First-principles data

vdW-DF-cx predicts that ZnRh$_{2}$In (Fm-3m, cubic) has a lowest optical phonon at the zone centre (negative if imaginary) of 169.0 cm⁻¹.
PET-MAD-S 1.6+D3(BJ) (machine-learned potential) predicts that SrAl$_{2}$O$_{4}$ (Fd-3m, cubic) has a lowest optical phonon at the zone centre (negative if imaginary) of 140.4 cm⁻¹.
DFT-r2SCAN predicts that Cu$_{2}$SnS$_{3}$ (Imm2, orthorhombic) (under biaxial strain of +1% in the (001) plane) has a lowest optical phonon at the zone centre (negative if imaginary) of 64.95 cm⁻¹.
DFT-PBEsol gives BaSrSc$_{2}$Te$_{6}$ (Cm, monoclinic) a lowest optical phonon at the zone centre (negative if imaginary) of 37.14 cm⁻¹.
HSE06+D3 gives Bi$_{4}$As$_{2}$Se$_{3}$ (P-3m1, trigonal) a lowest optical phonon at the zone centre (negative if imaginary) of 14.43 cm⁻¹.
DFT-r2SCAN gives La$_{2}$Rh$_{4}$NiPdB$_{2}$ (I4/mmm, tetragonal) a lowest optical phonon at the zone centre (negative if imaginary) of 44.82 cm⁻¹.
DFT-r2SCAN gives LaMg$_{6}$In$_{2}$ (P4/mmm, tetragonal) a lowest optical phonon at the zone centre (negative if imaginary) of 61.45 cm⁻¹.
DFT-PBEsol predicts that Rb3OI (Pm-3m) has a lowest optical phonon at the zone centre (negative if imaginary) of 40.96 cm⁻¹.
DFT-r2SCAN gives CuAgZnGeS$_{4}$ (I-4, tetragonal) (+1.12% [110]/[001] shear strain) a lowest optical phonon at the zone centre (negative if imaginary) of 57.80 cm⁻¹.
PET-OMat-S (machine-learned potential) gives Ta$_{2}$WTi$_{2}$ (I4mm, tetragonal) a lowest optical phonon at the zone centre (negative if imaginary) of 67.61 cm⁻¹.
PET-OMAD-S (machine-learned potential) predicts that HfZrZn2 (P4/mmm) has a lowest optical phonon at the zone centre (negative if imaginary) of 113.3 cm⁻¹.
DFT-PBEsol gives Hf$_{3}$Se (Cmcm, orthorhombic) a lowest optical phonon at the zone centre (negative if imaginary) of 70.78 cm⁻¹.
MACE-MPA-0 (machine-learned potential) predicts that Ta2W3V4 (P-3m1) has a lowest optical phonon at the zone centre (negative if imaginary) of 96.82 cm⁻¹.
MACE-MPA-0 (machine-learned potential) gives Y$_{2}$AgGe (Amm2, orthorhombic) a lowest optical phonon at the zone centre (negative if imaginary) of 78.59 cm⁻¹.
DFT-r2SCAN gives Co3Al2Ge2 (Immm) (+1% biaxial strain in the (100) plane) a lowest optical phonon at the zone centre (negative if imaginary) of 105.5 cm⁻¹.
DFT-r2SCAN gives Ba4Sn2SeS7 (P1) a lowest optical phonon at the zone centre (negative if imaginary) of 47.40 cm⁻¹ and a long-wavelength refractive index (mean over directions) of 2.147.